DFT results

Task: estimate the PBEsol ΔSCF on r2SCAN+rVV10 geometries result for a surface Cu atom (bonded to 9 Cu, and to Ta of the adsorbate; 0.1 Å below the adsorbate-free surface's top heavy atom) beside intact adsorbed TaCl5 on bare Cu(111) (coverage 1.14 per nm²) (remark: its lab check passed, but had no case like this).
Answer: Cu 2p3/2 core-level binding energy (CLBE, Fermi-level reference, aligned to one measured peak) 933.17 eV and ΔBE(Cu 2p3/2) vs. the substrate peak 0.36 eV